First-principles data

| Compound | Case | Theory | Remark | Energy of removal at the most favourable site found, using surface ligands where any are needed [eV] |
|---|---|---|---|---|
| rearranged form of bare β-Si3N4(0001), after adsorbing 18.7 H per nm² | removal of one surface atom as NH3(g), 1.50 nm² cell | rev-vdW-DF2//r²SCAN+rVV10 | not checked against measurements; a rebuilt layer, which a real surface needn't reach; an upper bound | 1.51 |
| gold (100) surface, bare before adsorption, with 0.7 × 10¹⁴ H atoms/cm² adsorbed | removal of one surface atom as AuH(g), simulation cell with a 1.34 nm² cross-section parallel to the surface | r²SCAN+rVV10 | not checked against measurements; an upper bound | 3.21 |
| rearranged form of bare C54-TiSi2(001), after adsorbing 5.1 S per nm² | removal of one surface atom as Ti(g), simulation cell with a 1.57 nm² cross-section parallel to the surface | RPBE//r²SCAN+rVV10 | not checked against measurements; a rebuilt layer, which a real surface needn't reach; an upper bound | 6.22 |
| HCl/Si(111)-(2×2) (adatoms plus rest atoms) at 7.8 HCl nm⁻², from the clean surface | removal of one surface atom as SiCl4(g), simulation cell with a 1.53 nm² cross-section parallel to the surface | HSE06//r²SCAN+rVV10 | not checked against measurements; a rebuilt layer, which a real surface needn't reach; an upper bound | 0.63 |
| HBr-treated Al2O3(1-102) (alpha phase, bare before treatment, 4.1 molecules adsorbed per nm²) | removal of one surface atom as AlBr3(g), simulation cell with a 1.22 nm² cross-section parallel to the surface | rev-vdW-DF2//r²SCAN+rVV10 | not checked against measurements; an upper bound | 5.97 |
| silver (111) surface, bare before adsorption, with 20.8 × 10¹⁴ O atoms/cm² adsorbed | removal of one surface atom as Ag(g), simulation cell with a 0.86 nm² cross-section parallel to the surface | r²SCAN+rVV10 | not checked against measurements; a rebuilt layer, which a real surface needn't reach; an upper bound; the slab may be too thin | 3.41 |
| rearranged configuration of clean monoclinic ZrO2(001) after F-for-O substitution (5.6 O nm⁻², 2 F per O) | removal of one surface atom as ZrF4(g), simulation cell with a 1.07 nm² cross-section parallel to the surface | RPBE//r²SCAN+rVV10 | not checked against measurements; an upper bound | 1.81 |
| initially bare TiO2-terminated tetragonal SrTiO3(001) surface with 2 F in place of each of 9.9 O per nm² | removal of one surface atom as SrF2(g), simulation cell with a 1.21 nm² cross-section parallel to the surface | RPBE//r²SCAN+rVV10 | not checked against measurements; a rebuilt layer, which a real surface needn't reach; an upper bound; the slab may be too thin | 3.74 |
| iridium (111) surface, bare before adsorption, with 23.6 × 10¹⁴ O atoms/cm² adsorbed | removal of one surface atom as IrO2(g), simulation cell with a 0.76 nm² cross-section parallel to the surface | rev-vdW-DF2//r²SCAN+rVV10 | not checked against measurements; a rebuilt layer, which a real surface needn't reach; an upper bound; r2SCAN+rVV10's magnetism here may be an artefact | 4.59 |
| initially bare Al(100), after adsorbing 3.1 Br per nm² | removal of one surface atom as AlBr(g), 1.27 nm² cell | rev-vdW-DF2//r²SCAN+rVV10 | not checked against measurements; a rebuilt layer, which a real surface needn't reach; an upper bound | 1.84 |
| GaN(0001) (0.75 ML OH and 0.25 ML H2O filling the Ga top sites) + 5.7 HF adsorbed per nm² | removal of one surface atom as NH3(g), simulation cell with a 1.05 nm² cross-section parallel to the surface | HSE06//r²SCAN+rVV10 | not checked against measurements; a rebuilt layer, which a real surface needn't reach; an upper bound; the polar slab has an unscreened field; the starting surface has a lower form | 1.14 |
| niobium (110) surface, bare before adsorption, with 3.3 × 10¹⁴ O atoms/cm² adsorbed | removal of one surface atom as NbO2(g), simulation cell with a 0.92 nm² cross-section parallel to the surface | RPBE//r²SCAN+rVV10 | not checked against measurements; an upper bound | 7.70 |
| Cu2O(111) slab with 9.7 HBr per nm² adsorbed on its originally bare surface | removal of one surface atom as CuBr(g), simulation cell with a 1.24 nm² cross-section parallel to the surface | r²SCAN+rVV10 | not checked against measurements; a rebuilt layer, which a real surface needn't reach; an upper bound | 2.85 |
| Cl/Ge(100), coverage 9.4 Cl nm⁻², adsorbed on the clean p(2×2) buckled-dimer reconstruction | removal of one surface atom as GeCl2(g), simulation cell with a 1.28 nm² cross-section parallel to the surface | HSE06//r²SCAN+rVV10 | not checked against measurements; a rebuilt layer, which a real surface needn't reach; an upper bound | 0.32 |
| reconstructed, F-bearing fluorinated wurtzite ZnO(10-10) after substitution of F for O (4.5 O sites per nm², 2 F per site) | removal of one surface atom as ZnF2(g), simulation cell with a 1.34 nm² cross-section parallel to the surface | RPBE//r²SCAN+rVV10 | not checked against measurements; a rebuilt layer, which a real surface needn't reach; an upper bound | 1.70 |
| initially clean, unterminated 4H-SiC(11-20) after adsorbing 3.7 nm⁻² of S | removal of one surface atom as CS2(g), simulation cell with a 1.07 nm² cross-section parallel to the surface | r²SCAN+rVV10 | not checked against measurements; an upper bound | 5.59 |
| F-covered GaAs(110) at a coverage of 3.0 F atoms/nm², starting from the clean surface | removal of one surface atom as GaF(g), simulation cell with a 1.35 nm² cross-section parallel to the surface | r²SCAN+rVV10 | not checked against measurements; a rebuilt layer, which a real surface needn't reach; an upper bound | 2.70 |
| rhodium (100) surface, bare before adsorption, with 27.9 × 10¹⁴ H atoms/cm² adsorbed | removal of one surface atom as Rh(g), simulation cell with a 1.15 nm² cross-section parallel to the surface | rev-vdW-DF2//r²SCAN+rVV10 | not checked against measurements; an upper bound; r2SCAN+rVV10's magnetism here may be an artefact | 7.90 |
| HCl-treated TiO2 anatase (001) (bare before treatment, 7.0 HCl/nm² adsorbed) | removal of one surface atom as H2O(g), simulation cell with a 1.28 nm² cross-section parallel to the surface | rev-vdW-DF2//r²SCAN+rVV10 | not checked against measurements; a rebuilt layer, which a real surface needn't reach; an upper bound; the starting surface has a lower form | 1.01 |
| AlN(0001) (0.75 ML OH and 0.25 ML H2O filling the Al top sites) + 8.0 HCl adsorbed per nm² | removal of one surface atom as AlCl3(g), simulation cell with a 1.00 nm² cross-section parallel to the surface | rev-vdW-DF2//r²SCAN+rVV10 | not checked against measurements; a rebuilt layer, which a real surface needn't reach; an upper bound; the polar slab has an unscreened field; the starting surface has a lower form | 2.88 |
| Cl-covered In0.5Ga0.5As(110) at a coverage of 12.3 Cl atoms/nm², starting from the clean surface | removal of one surface atom as InCl(g), simulation cell with a 1.46 nm² cross-section parallel to the surface | rev-vdW-DF2//r²SCAN+rVV10 | not checked against measurements; a rebuilt layer, which a real surface needn't reach; an upper bound; the alloy is an ordered stand-in | 1.61 |